zircon O4ScV (110) surface, film 12.0 angstroms in thickness by DFT-PBEsol → surface energy 0.76 J m-2